Calculated properties

At the LAK on r2SCAN geometries level, an O atom (bonded to 3 Ga; 3.03 Å from the defect) at an O vacancy holding one H (charge -1; as H on metal; the missing O was bonded to 2 In and 2 Zn; nearest metals Zn at 1.7 Å, Zn at 1.9 Å, In at 2.4 Å, Zn at 2.5 Å and Ga at 3.2 Å) in amorphous In-Ga-Zn oxide (In:Ga:Zn = 3:1:1) (remark: such values missed their lab check; a learned potential made the glass; it may ionize in a larger cell; metals trap two of the electrons, and in HSE06 such forms are almost never as stable as charge +1; includes a lasting rearrangement of the glass) shows a C_Q(¹⁷O) of 5.65 MHz.
At the optB88-vdW//rev-vdW-DF2 level, the reaction Ru(cymene)(chd)* → Ru(cymene)* + chd* on Ru(0001) precovered with 7.5 O per nm² (1.59 nm² cell, chd: 1,3-cyclohexadiene, cymene: p-cymene) (remark: the same calculation in rev-vdW-DF2 missed its lab check on clean surfaces' barriers; the path may rise further; only an estimate, as no saddle converged) shows an E_TS relative to the gas-phase reactant of -0.68 eV.
At the PBE0-D3(BJ)//ωB97X-D3(BJ) level, gaseous Sn(OEt)4 (name: tetraethoxotin) (remark: not checked against measurements) shows a vertical ionization energy of 9.12 eV, an ionization energy (adiabatic, cation rearranged) of 8.18 eV, an EA_adiab of 1.17 eV and a VDE of the anion of 2.59 eV.
At the LAK + Landauer transport level, Zn at the (210)[001] Σ5 STGB of bcc W (sitting substitutionally on W positions, solute excess counted as 1.11 solute atoms per nm²) (remark: the same calculation in r2SCAN missed its lab check on pure metals' clean boundaries; may not be converged) shows a segregation-induced change in GB specific resistance of 0.11 fΩ m², a RA product of 1.70 fΩ m², an average electron reflection coefficient of 56.0 % and a Landauer conductance per unit area of 0.3285 ×10¹⁵ S/m².
According to PBEsol on HSE06 geometries, a Mg-for-Si substitution neighboring a F interstitial defect in 4H-silicon carbide (space group P63mc) (4H phase, +1 charge state, spin-1 state, on the Si k site, near-Cs symmetry) has a net unpaired spin on all carbon atoms combined of 1.74 electrons, a net unpaired spin on all fluorine atoms combined of 0.04 electrons, a net unpaired spin on all magnesium atoms combined of 0.08 electrons and a net unpaired spin on all silicon atoms combined of 0.14 electrons.
According to PBEsol on HSE06 geometries, a Ni-for-Al substitution in α-alumina (space group R-3c) (charge 0, spin 1/2, about C1 symmetry, nucleus: O with 3 Al at 1.84 to 1.96 Å and 1 Ni at 2.01 Å, 2.01 Å from the atom with the most spin) has a ¹⁷O A_iso of -42.5 MHz, a uniaxial hyperfine constant b of the oxygen-17 nucleus (A∥ = a + 2b) of -15.3 MHz, a ¹⁷O nuclear quadrupole coupling e²Qq/h of 2.62 MHz and a site spin magnetisation (Voronoi-cell integration) of 0.088 electrons.
According to PBEsol ΔSCF on r2SCAN+rVV10 geometries, a Cl atom (bonded to Mo; accepting an H bond from O; Cl-Mo 2.36 Å) of intact adsorbed MoO2Cl2 on amorphous Ta2O5 with 4.7 OH per nm² (coverage 0.79 per nm²) (remark: not checked against measurements; one small patch, and a learned potential made the glass; the surface is metastable, as it has a lower form) has a ΔBE(Cl 2p3/2) vs. Cl bonded to Mo in MoO2Cl2(g) of -3.17 eV.
At the RPBE level, C transport along the symmetric Σ13 (431)[-111] tilt grain boundary in bcc Mo (remark: the same calculation in r2SCAN missed its lab check) shows a barrier to interstitial diffusion of C along [-111] of 0.65 eV and a barrier to interstitial diffusion of C along [2-57] of 1.55 eV.